With r2SCAN+rVV10, we obtain for the reaction CH3* → CH2* + H* (decomposition of an adsorbed fragment; the group's H moves to a surface Ge atom that is three or more bonds from its site) at the two atoms of one dimer (Ge-CH3 and Ge-H) on otherwise clean Ge(001)-2×1 (2.56 nm² cell) (remark: other bonds change too) a length of the newly formed H-Ge bond in the product of 1.55 Å.